DFT results

Task: estimate the rev-vdW-DF2 result for the bond scission of adsorbed CO2 that gives CO* and O* on ruthenium (0001) (remark: not checked against measurements).
Answer: energy change of the surface reaction, each species adsorbed on its own -1.39 eV

Task: estimate the RPBE//rev-vdW-DF2 result for SiF2(CH3)2* → SiF2CH3* + CH3* on Mo(110) (remark: not checked against measurements).
Answer: energy change of the surface reaction, each species adsorbed on its own -0.53 eV